Simulation summary

At the r2SCAN level, the hcp holmium (10-11) surface (top layer Ho, then Ho) shows a surface relaxation Δz of the outer Ho atoms (relative to the slab center, outward positive) of -0.10 Å.

At the r2SCAN with HSE06 band edges level, the point defect Vac_O in calcium metavanadate (C2/m, #12) (4i site, fractional coordinates 0.09, 0, 0.73, growth regime where this defect forms most readily) (remark: further charges may be stable) shows a defect formation energy at mid-gap of 1.39 eV.

At the r2SCAN level, the RhSrTeO6 (10-12) surface (P-31c, #163) (top layer 4 O, then RhTe) shows a calculated E_gap at the surface of 0.00 eV.

At the HSE06 level, Si on C's site next to interstitial F in 4H-SiC (P63mc) shows a M_tot (q = +3) of 0 μB, a M_tot (q = +1) of 0 μB and a M_tot (q = -1) of 0 μB.

According to r2SCAN, the Cu9O20P4H2 (010) surface (P-1, #2) (top layer O, then CuO) has a surface energy per unit area of 0.4 J/m2.

At the HSE06 level, the SnMgAg2Se4 (001) surface (I-4, #82) (top layer a half-occupied layer of AgMg, then 2 Se, from the bulk band edges) shows a VBM depth below vacuum of 6.5 eV.

According to r2SCAN, the (110) surface of Mg2Rh3Zn (Cmmm) (ending in Mg over Rh and Zn) has a work function of 3.7 eV.

At the HSE06 level, the (111) surface of Ba4InNbO8 (Cmmm) (ending in O over 2 Ba, from the bulk band edges) shows a VBM depth below vacuum of 4.6 eV.

According to HSE06, N_O-Al_Ga in IGZO (P2/m, #10) (compositionally ordered alloy) has a pair binding energy (Fermi energy at mid-gap, isolated defects minus complex) of -0.14 eV, a pair binding energy (Fermi energy at the conduction band edge, isolated defects minus complex) of -0.26 eV and a pair binding energy (neutral pair from neutral constituents, isolated defects minus complex) of -0.14 eV.

At the r2SCAN+rVV10 with HSE06 band edges level, the point defect Zn_Mg in Sn2ZnMgAs4 (I-4, #82) (in the growth regime where the defect forms most readily) shows a defect formation energy at mid-gap of 0.00 eV.

At the r2SCAN level, a random alloy of SrAgxCu1−xSF (x = 0.233) (P4/nmm, #129) shows a ΔEf of -2.3 eV per atom.

At the HSE06 level, the Ti3Ca4O10 (001) surface (Pbca, #61) (top layer O, then Ca, from the bulk band edges) shows an E_vac − E_CBM of 1.2 eV.

According to r2SCAN, a (110) slab of popovite (Cu5O10As2) (top layer CuO, then O) has a μ_loc (topmost Cu atoms) of 0.61 μB.

According to r2SCAN+rVV10 with HSE06 band edges, the point defect In_Bi in GaIn2BiS6 (P21/m, #11) (remark: further charges may be stable) has a ZPL energy for hole capture by the -1 charge state of 1.98 eV, a Franck-Condon shift dFC for capture of a hole by a center of charge -1 of 0.45 eV, an average phonon energy for hole capture in charge state -1 of 24 meV, a Huang–Rhys factor S (lower bound, hole capture, q = -1) of 18.4, a classical hole capture barrier (q = -1) of 1.31 eV and a peak photon energy emitted if hole capture by the -1 charge state is radiative of 1.53 eV.

According to r2SCAN+rVV10, a random alloy of HfxW1−xSe2 (x = 0.762) (P-3m1, #164) has a site-averaged size of the atomic-sphere spin moment on tungsten of 0.24 μB.

At the r2SCAN+rVV10 with HSE06 band edges level, the point defect F_i in PtOF2 (Pca21, #29) shows a trap level Et − Ev (+/0) of 0.55 eV, a trap depth Ec − Et (+/0) of 1.86 eV, a trap level Et − Ev (0/−) of 2.07 eV and a trap depth Ec − Et (0/−) of 0.35 eV.